## InAl3PAs3 (#160), cadmium on the indium site (Cd_In), 1 out of 4
r2SCAN results
unit-cell edge length a: 4.044 Å
lattice constant c: 39.88 Å
average nearest-neighbor distance at the 4-coordinate dopant site: 2.549 Å
relative change in volume per atom: -0.172 %